Computed values

## Ge(111) with a full layer of H, one on each top Ge atom, etch step (*Ge)3GeCl + HF(g) → (*Ge)2GeClF + *GeH (HF breaking the Ge-Ge back bond), 1.25 nm^2 surface supercell
rev-vdW-DF2//r2SCAN+rVV10 results
remark: not checked against measurements
ΔE_ads before reaction (negative if bound): -0.28 eV
E(product) − E(separated reactants): 0.59 eV

## a-HfO₂/a-SiO₂ stack, Hf atom (bonded to 7 O at 2.04 to 2.33 Å; 3.3 Å from the defect's centre; 0.2 Å into the amorphous HfO2 from the interface) at interstitial O (charge 0; 2.2 Å into the amorphous SiO2 from the interface) in a stack
HSE06 ΔSCF results
remark: atoms' shifts narrowly missed their lab check; one small model of the interface; the frozen core made Hf's shifts 21% too large in test molecules
Hf 4f core-level shift relative to the same atom in the defect-free structure: 0.15 eV